formula & symmetry & method & average hole effective mass [m0] \\
\hline
ordered Mg0.9375Zn0.0625S & I-43m, #217 & r2SCAN, averaged at 300 K, over all directions & 1.67 \\
Ge5O(AsO4)6 & R-3 & r2SCAN+rVV10, averaged at 300 K & 4.74 \\
Ge2SiO6 & Pnma & r2SCAN+rVV10, averaged at 300 K & 3.20 \\
calcium silver cadmium telluride Ca7Ag16CdTe16 & P2/m, #10 & r2SCAN, without spin-orbit coupling, averaged at 300 K, over all directions & 0.63 \\
ScTaO4 & P21/c & r2SCAN+rVV10, averaged at 300 K & 2.29 \\
KSrBi(BO3)2 & P21/m & r2SCAN+rVV10, without spin-orbit coupling, averaged at 300 K, over all directions & 1.83 \\
TiGe2O6 & P42/mnm, #136 & r2SCAN+rVV10, averaged at 300 K & 1.58 \\
strontium praseodymium scandium oxide SrPr2Sc2O7 & P21, #4 & r2SCAN+rVV10, without spin-orbit coupling, averaged at 300 K, over all directions & 5.11 \\